Computed values

- CuGe$_2$As$_3$ [#9]: vdW-DF2 (remark: doubtful: it includes the strain energy of another functional's geometry) formation enthalpy 0.06 eV per atom
- CrMoAs$_2$ [#26]: SevenNet-0 (machine-learned potential) formation enthalpy -0.29 eV per atom
- Co$_4$V$_2$Si$_3$Ge [#38]: PBEsol (remark: doubtful) formation enthalpy -0.31 eV per atom
- Li$_2$NbO$_3$ [#12]: r2SCAN formation enthalpy -2.55 eV per atom
- MoWRu$_6$Ge$_8$ [#146]: AM05 (remark: doubtful: it includes the strain energy of another functional's geometry) formation enthalpy -0.18 eV per atom
- ZrW2MoN2 [P4mm]: r2SCAN+rVV10 formation enthalpy -0.24 eV per atom
- Mg2Rh2Si [P4/mbm]: MACE-MPA-0 (machine-learned potential) formation enthalpy -0.66 eV per atom
- LuAg$_5$ [#12]: AM05 (remark: doubtful: it includes the strain energy of another functional's geometry) formation enthalpy -0.11 eV per atom
- Ca$_3$MnCo$_2$Ru$_3$P$_6$ [#22]: SOGGA11 (remark: doubtful: it includes the strain energy of another functional's geometry) formation enthalpy -0.91 eV per atom
- GeGaSbSe [P3m1], sheet, 1 layer: optB86b-vdW formation enthalpy -0.13 eV per atom
- CaMnF$_6$ [#12]: PBEsol formation enthalpy -2.98 eV per atom
- TiTaAlN [#187]: PBEsol formation enthalpy -1.05 eV per atom
- KV$_2$Br$_6$ [#162]: r2SCAN formation enthalpy -1.52 eV per atom
- BaTa$_2$O$_6$ (barium metatantalate) [#162]: MACE-MPA-0 (machine-learned potential) formation enthalpy -3.19 eV per atom
- Ta$_2$WTiC$_4$ [#119]: r2SCAN formation enthalpy -0.64 eV per atom
- Pr$_2$BiO$_2$ [#139]: r2SCAN (remark: doubtful: it includes the strain energy of another functional's geometry) formation enthalpy -2.96 eV per atom